{"compound": "N_O substitutional defect near the Al₂O₃/Al₀.₂₅Ga₀.₇₅N(0001) interface", "system": "Ga-face (0001) Al₀.₂₅Ga₀.₇₅N/amorphous Al₂O₃ interface 1, 1.0 Å on the a-Al₂O₃ side, bonded to 2 Al + 1 Ga", "method": "TASK", "remark": "one site in one model; the glass itself may hold the carrier; includes a wider rearrangement of the stack; not converged with the cell's size; the same calculation in HSE06 missed its lab check", "thermodynamic charge-state transition energy (+2/0) from the valence band top of Al₀.₂₅Ga₀.₇₅N [eV]": 0.36}
{"compound": "vacant Al site near the interface of Si₃N₄ on both polar faces of Al₀.₂₅Ga₀.₇₅N", "system": "in Al₀.₂₅Ga₀.₇₅N, 3.9 Å from interface 2 (Al₀.₂₅Ga₀.₇₅N (0001̄), N face, against Si₃N₄), 4 N neighbours", "method": "HISS", "remark": "one site in one model; the same calculation in HSE06 missed its lab check", "thermodynamic charge-state transition energy (+1/0) from the valence band top of Al₀.₂₅Ga₀.₇₅N [eV]": 1.42, "thermodynamic charge-state transition energy (0/-1) from the valence band top of Al₀.₂₅Ga₀.₇₅N [eV]": 2.02}
{"compound": "interstitial H near the interface of SiO2 on the polar faces of Al0.25Ga0.75N", "system": "3.6 Å into the amorphous SiO2 from interface 2, the N face, (000-1), of Al0.25Ga0.75N against SiO2, bonded to 1 O at charge +1, bonded to 1 Ga at charge -1", "method": "HISS", "remark": "one site in one model; includes a wider rearrangement of the stack; the same calculation in HSE06 missed its lab check", "thermodynamic charge-state transition energy (+1/-1) from the valence band top of Al₀.₂₅Ga₀.₇₅N [eV]": 3.69}